ordered Sn0.5Si0.5O2 (space group C2, No. 5), P = 2 GPa | HSE06 | calculated bandgap 4.78 eV
ZrSiC2 (space group R3m, No. 160) | PBE0 | calculated bandgap 2.44 eV
ordered Ge0.5Si2.5N4 (space group Pm, No. 6), uniaxial strain ∥ [100]: -0.8% | GFN1-xTB (tight binding) | calculated bandgap 3.95 eV
InGaPAs (space group R3m, No. 160) | HSE06 | calculated bandgap 0.45 eV
Hg3S2Se (space group P3m1) | PBE0 | calculated bandgap 0.64 eV
NbCoSn half-Heusler, biaxial ε∥ = +1.5%, (001) plane | PBE | calculated bandgap 0.94 eV
Sn7ZnO8 (space group Cm, No. 8) | r2SCAN | calculated bandgap 0.53 eV
YRu3Si2 (space group P6/mmm), +3% biaxial strain in the (10-10) plane | PBEsol | calculated bandgap 0.00 eV
RuNi (space group P4/mmm, No. 123) | PBEsol | calculated bandgap 0.00 eV
rock-salt RbI, P = 1.5 GPa | HSE06@PBE | calculated bandgap 4.97 eV; vs expt.: RbI (rocksalt, Fm-3m) at ambient pressure: band gap = 6.1 eV
TiAgCu2 (space group Fm-3m, No. 225) | LDA (VWN) | calculated bandgap 0.00 eV
Ga2NI (space group P-6m2, No. 187), at the lattice parameters of Ga2NBr | HSE03 | calculated bandgap 0.00 eV
La (space group Im-3m) | PBE | calculated bandgap 0.00 eV; vs expt.: band gap = 0 eV (γ, metallic, no gap)
Ga4PAs2Sb (space group Cm, No. 8) | r2SCAN | calculated bandgap 0.38 eV
3R-LaCuO2 | WC | calculated bandgap 2.45 eV
Si2N2O (space group Cmc21), -1% biaxial strain in the (001) plane | HSE06@PBE | calculated bandgap 6.67 eV